Calculated properties

Formula  Case  Method  Remark  Result
Ge dangling bond (backed by two Ge and one O) with added O near the interface of GeO2 on Ge(001)  0.8 Å from interface 1 on the Ge side  HSE06  one site in one model; the site was built around H, so may be tight; a lower structure may be missing; the passivant also bonds to other atoms; includes a wider rearrangement of the stack; not checked against measurements  energy gain on capture of a free O atom (positive if bound) without change of the charge state +1 4.99 eV; energy gain on capture of a free O atom (positive if bound) without change of the charge state 0 4.65 eV; oxygen binding energy referenced to the free atom for a Fermi level at the germanium valence band edge (positive when bound) 4.95 eV
an As vacancy with added O near the interface of Al2O3 on Ga-terminated GaAs(001)  1.7 Å into the GaAs from interface 1, the upper cation-terminated (001) face of GaAs against Al2O3  r2SCAN  one site in one model; the defect moves or rebonds away from this site; not checked against measurements  oxygen binding energy referenced to the isolated atom in the n-type limit (Fermi energy at the CBM of GaAs, positive if favorable) 5.74 eV